Computed values

ωB97X-D3(BJ) run on gaseous As2H4⁺, doublet, cation of: diarsane finished: As–H bond length = 1.505 Å, arsenic–arsenic distance = 2.354 Å